Calculations on an added nitrogen atom in amorphous Ru$_{37}$Ta$_{37}$N$_{26}$ (in one cell, at the most stable site, with nearby atoms Ta 2.05, Ta 2.05, Ta 2.09, Ru 2.17 Å away) with r²SCAN (remark: a learned potential made the glass) yield a N vibrational frequency (frozen host, lowest of three modes) of 438 1/cm, a frozen-host N vibrational frequency ν$_{2}$ (second of three in ascending order) of 481 1/cm and a N vibrational frequency (frozen host, highest of three modes) of 627 1/cm.
Calculations on the activated complex for nitrogen diffusion into the aluminum-terminated (100) face of NiAl (10.6 nitrogen atoms per square nanometre adsorbed (7 per cell), the most weakly bound one between its most stable site up to 2.15 Å deep and its most stable site 2.15 to 4.3 Å deep, the others staying on the surface) with rev-vdW-DF2 yield a ν$_{⊥}$(N) (lower of two modes perpendicular to the path, fixed host) of 464 1/cm and a N local vibrational mode (LVM) frequency, higher of two normal to the migration path, host frozen of 760 1/cm.
With rev-vdW-DF2, we obtain for interstitial N in the subsurface of Al/Ru-terminated RuAl(110) (1.3 N/nm², most stable site at depth ≤ 2.15 Å) a N vibrational frequency (lowest of three modes, frozen lattice) of 400 1/cm, a wavenumber ν̃ of the second highest of three localised nitrogen vibrations in a static lattice of 457 1/cm and a N vibrational frequency (highest of three modes, frozen lattice) of 616 1/cm.
Calculations on atomic N on the Si-terminated MnP-type RhSi(011) surface (axes b < a < c, the most weakly bound atom of an adsorbed layer of 10.1 N atoms/nm² (8 per cell), with the others left on the surface, most stable site) with rev-vdW-DF2 (remark: metastable, as a structure with a displaced host atom lies over 1 eV lower) yield a N vibrational frequency (lowest of three modes, frozen lattice) of 405 1/cm, a wavenumber ν̃ of the second highest of three localised nitrogen vibrations in a static lattice of 453 1/cm and a N vibrational frequency (highest of three modes, frozen lattice) of 713 1/cm.
With r²SCAN, we obtain for an added nitrogen atom in amorphous Ta$_{75}$Si$_{25}$ (in one cell, at the highest saddle of the easiest endless path, with nearby atoms Si 1.82, Ta 2.12, Ta 2.14, Ta 2.36, Ta 2.44, Ta 2.65 Å away) (remark: a learned potential made the glass; no mode is imaginary here, as the unstable one also moves the host) a N vibrational frequency (frozen host, lowest of three modes) of 103 1/cm, a frozen-host N vibrational frequency ν$_{2}$ (second of three in ascending order) of 380 1/cm and a N vibrational frequency (frozen host, highest of three modes) of 627 1/cm.